Calculated properties

SevenNet-l3i5 (machine-learned potential) gives monoclinic ordered AuAsSe0.5S0.5 (Pc) (remark: doubtful: it includes the strain energy of another functional's geometry) a ΔH_mix relative to AuAsS (Pca21) and AuAsSe (Pca21) of 1.309 meV/atom.